{"compound": "LuHf2Zr", "space_group": "Pmm2", "method": "SevenNet-0 (machine-learned potential)", "incompressibility [GPa]": 86}